Simulation summary

Formula & System & Functional & Remark & Initial-state indium 1s core-electron binding energy minus its mean value in the film without defects [eV] & In 1s BE shift (initial state only, same atom, defective minus pristine) [eV] \\
\hline
amorphous InGaZnO₄ (a-InGaZnO₄) & In atom (bonded to 6 O; 3.91 Å from the defect) (the lower in shift of 2 such) at an O vacancy holding one H (charge -1; as H on metal; the missing O was bonded to 2 In and 2 Zn; nearest metals In at 2.0 Å, Zn at 2.0 Å, In at 2.5 Å, Zn at 2.8 Å and Ga at 3.6 Å) & r²SCAN & not checked against measurements; a learned potential made the glass; it may ionize in a larger cell; metals trap two of the electrons, and in HSE06 such forms are almost never as stable as charge +1; without the cell's charged background, about 0.2 eV higher per unit of positive charge; with the core hole its sign may differ & -0.12 & 0.14 \\
amorphous indium gallium zinc oxide with an atomic ratio of In:Ga:Zn = 4:1:1 & In atom (bonded to 5 O; 2.67 Å from the defect) at interstitial H (charge +1; as a hydroxyl; nearest metals Ga at 2.4 Å, In at 2.7 Å, In at 2.7 Å, Ga at 2.9 Å and Ga at 3.1 Å) & r²SCAN & not checked against measurements; a learned potential made the glass; without the cell's charged background, about 0.2 eV higher per unit of positive charge; with the core hole its sign may differ & 0.50 & 0.37 \\